DFT results

Ti2FeIr2AgAl2 (space group P-4m2) by DFT (r2SCAN) => magnetization M 0.00 μ_B/atom
TaV2Al4 intermetallic (space group I4/mmm) by DFT (r2SCAN) => imaginary part of the interband dielectric function at 0.5 eV 16, imaginary part of the interband dielectric function at 0.75 eV 25, imaginary part of the interband dielectric function at 1 eV 26, imaginary part of the interband dielectric function at 1.25 eV 27, imaginary part of the interband dielectric function at 1.5 eV 22, imaginary part of the interband dielectric function at 2 eV 22